DFT results

PBEsol run on ZrO2 in Pca21, (100) surface, 7.9 Å film finished: ionization potential (IP) = 7.34 eV
r2SCAN run on ZB InAs finished: bulk elastic modulus = 56 GPa; vs lab value: bulk modulus 59.1 GPa (300 K)
PBEsol run on tetragonal WGeSi in I4mm, no. 107 finished: elastic Debye temperature θD = 526.4 K
r²SCAN+D3(BJ)-ATM run on monoclinic CaCdBr₄ (calcium cadmium bromide) in P2/m, no. 10, 2D sheet, layer count 3 finished: ionization potential (IP) = 7.72 eV
PBE run on HfTiN2 in P-6m2, neutral N vacancy, 36-atom cell finished: density of states within about 0.4 eV of the Fermi energy = 0.329 states/eV per atom
PBEsol run on alpha-KHF₂ finished: density = 2.434 g cm⁻³, mean NN distance = 1.545 Å, cell parameter a = 5.622 Å, c-axis lattice parameter = 6.743 Å, mean nearest-neighbour (NN) distance of potassium for a coordination number of 8 = 2.738 Å; vs lab value: density 2.37 g/cm³ (tetragonal, 298 K), a = 5.68, c = 6.82 Å (F5_2 type)
LDA run on Co2AsSb in Cm, (010) surface, 11.0 Å film finished: theoretical bandgap energy = 0.00 eV
PBE run on ordered Ga₀.₅Al₀.₅N, slab cut parallel to the (100) plane, ~10 Å slab cut parallel to {11-20} of the hexagonal parent structure, with Sc occupying the outermost Al sites finished: mean NN distance = 1.911 Å, vertical distance between the top and bottom atoms = 8.321 Å, separation between a replacement atom and the closest atom in the rest of the thin film = 2.030 Å
SevenNet-0 (machine-learned potential) run on Pb2HfZrO6 in R3m finished: bulk elastic modulus = 121 GPa
PBEsol run on Ti3SeS2 in Cm finished: density of states within about 0.4 eV of the Fermi energy = 0.327 states/eV per atom
rev-vdW-DF2 run on orthorhombic Sn₂SbS₂I₃ in Cmc2₁, no. 36 finished: hole eff. mass (directional harmonic avg.) = 0.918 m_e
PBE run on hexagonal WN (tungsten nitride) in P6₃mc, no. 186, (101̄0) slab, 9.9 Å slab finished: work function φ = 4.86 eV; vs lab value: WN (phase not stated): work function 5 eV (capacitor top electrode material)
PBE run on TaWO4 in Cmmm (remark: doubtful: the cell's symmetry or starting geometry may have kept it from a lower structure) finished: density of states within about 0.4 eV of the Fermi energy = 0.406 states/eV per atom
WC run on rhombohedral ordered Sc₀.₇₅In₀.₂₅N in R3̄m, no. 166, (112̄0) slab, 8.0 Å slab finished: electron affinity χ = 2.98 eV
SevenNet-l3i5 (machine-learned potential) run on monoclinic ordered In₀.₆Al₀.₄P₀.₄As₀.₆ in Cm, no. 8 finished: wavenumber of the lowest-lying optical phonon at the Brillouin zone centre (negative if imaginary) = 60.71 cm-1
PBEsol run on orthorhombic ordered Cd₀.₅Zn₀.₅S₀.₅Se₀.₅ in Pmm2, no. 25, neutral Se on the S site, biaxially strained by +0.75% in the (100) plane (tetragonal {100}), cell of 32 atoms, relative to the elemental phases finished: formation energy E_f = 0.20 eV